At the r2SCAN+rVV10 level, AuRhTe4 (C2/m) shows a volume-normalised absorption cross-section of a small spherical particle in water over 400–700 nm of 14 μm²/μm³ and a volume-normalised absorption cross-section of a small spherical particle in water over 700–1350 nm of 3.0 μm²/μm³.

At the r2SCAN meta-GGA level, Ca4Au3As (I4/mmm) shows a C11 of 87.2 GPa, a C12 of 44.8 GPa, a C13 of 36.8 GPa, a C33 of 89.2 GPa, a C44 of 25.0 GPa and a C66 of 34.7 GPa.

According to r2SCAN+U, V3O4F2 (Pc) has a 3d orbital population per V atom (occupied states) of 3.0, an occupied V 3d band centre relative to the VBM of -2.93 eV, a 2p orbital population per O atom (occupied states) of 4.9, an occupied O 2p band centre relative to the VBM of -4.39 eV, a 2p orbital population per F atom (occupied states) of 5.6 and an occupied F 2p band centre relative to the VBM of -6.47 eV.

According to r2SCAN meta-GGA, Ca8ZnIn2 (C2/m) has an average volume per atom of 32.9 Å^3/atom.